DFT results

Task: estimate the r2SCAN ΔSCF on r2SCAN+rVV10 geometries result for a surface Ti atom (bonded to 5 N, and to C of the adsorbate; 0.1 Å above the adsorbate-free surface's top heavy atom) beside intact adsorbed butanal on bare (100) face of TiN (at a coverage of 0.86/nm²) (remark: its lab check passed, but had no case like this).
Answer: titanium 2p3/2 core-electron binding energy shift (ΔCEBE) from the same level in the substrate 0.27 eV, initial-state Ti 2p3/2 chemical shift referenced to the substrate signal 0.23 eV and final-state relaxation term in BE(Ti 2p3/2) − BE(substrate Ti 2p3/2) 0.04 eV